{"compound": "half-Heusler TaRuSb", "system": "uniaxial [001] strain of +1.2%", "method": "DD-RSH-CAM", "computed lowest direct band-gap energy E_dir [eV]": 2.248}